First-principles data

Cd2Mn(PO4)2 (P-1) by r2SCAN+U shifted to the HSE06 gap -> photon energy at which the direct absorption coefficient reaches 1 μm⁻¹ 5.02 eV, calculated onset energy in excess of the band gap E_g 1.68 eV, photon energy at which the direct absorption coefficient reaches 10 μm⁻¹ 6.44 eV, direct-transition absorption coefficient α(589 nm) 0.00 per μm, ideal PCE at 0.5 μm absorber thickness (direct transitions only) 0.1 %
Cu2CdSnS4 (Pmn21), 119Sn Mössbauer spectrum by r2SCAN meta-GGA -> Sn Mössbauer shift δ (w.r.t. CaSnO₃ or SnO₂) 1.61 mm/s, QS(Sn) -0.08 mm/s, V_zz at the Sn nucleus 0.91 ×10²¹ V/m², electric field gradient asymmetry η at the tin nucleus 0.33
Cs₃SrAg₂(SCN)₇ (#121) by r2SCAN meta-GGA -> energy spacing of the two uppermost valence bands 0.00 eV
Ti₄PdAu (#123) by r2SCAN meta-GGA -> spectral reflectance R(λ) at 450 nm 56 %, spectral reflectance R(λ) at 550 nm 60 %, spectral reflectance R(λ) at 633 nm 61 %, spectral reflectance R(λ) at 650 nm 61 %
AuSbO₄ (#15) by r2SCAN meta-GGA -> avg. Bader charge (Au) 1.27 e, avg. Bader charge (Sb) 2.91 e, avg. Bader charge (O) -1.04 e
Rb2SiOS2 (C2/m) by r2SCAN+rVV10 -> rubidium 4p occupation number per atom 6.0, normalized first moment of the occupied Rb 4p projected density of states about the VBM -9.85 eV, silicon 3p occupation number per atom 1.5, normalized first moment of the occupied Si 3p projected density of states about the VBM -5.24 eV, oxygen 2p occupation number per atom 5.1, normalized first moment of the occupied O 2p projected density of states about the VBM -4.01 eV
BaCe₄S₈ (#12) by r2SCAN+rVV10 -> normalized first moment of the occupied S 3p projected density of states about E_F -2.39 eV
C₁₁H₉AgClN₃S (#2) by r2SCAN+rVV10 -> V_zz at the Ag nucleus -24.0 ×10²¹ V/m², electric field gradient asymmetry η at the silver nucleus 0.60, V_zz at the S nucleus 17.2 ×10²¹ V/m², electric field gradient asymmetry η at the sulfur nucleus 0.86, absolute value of eQV_zz/h at the sulfur nucleus 28.9 MHz, highest zero-field quadrupole resonance frequency of the S nuclei 16.1 MHz
C14H10Cl3NO4 (C2) by r2SCAN+rVV10 -> V_zz at the N nucleus 2.96 ×10²¹ V/m², electric field gradient asymmetry η at the nitrogen nucleus 0.32, absolute value of eQV_zz/h at the nitrogen nucleus 1.46 MHz, highest zero-field quadrupole resonance frequency of the N nuclei 1.21 MHz
CsNiRhF6 (P312) by r2SCAN+U -> energy separation to the next valence band of the same spin 0.00 eV, energy separation between the spin-up and spin-down valence-band maxima 0.01 eV
AgCoRuF6 (P-31c) by r2SCAN+U -> Pugh's ductility index (B/G) 3.78, longitudinal sound velocity 3.91 km/s, S-wave velocity V_S 1.73 km/s, average elastic wave velocity v_m 1.95 km/s, Debye characteristic temperature 239 K, minimum lattice thermal conductivity κ_min 0.70 W/(m·K)
In₄BiTe₂ (#12) by r2SCAN+rVV10 -> λ_dip (reflectance) 550 nm, dip reflectivity R_dip 46 %